HSEsol predicts that RbBa2SiO4F (#140) has a calculated bandgap of 6.17 eV.

DFT-r2SCAN gives sodium iron sulfide (NaFeS2) (#33) an enthalpy of formation of -0.91 eV per atom.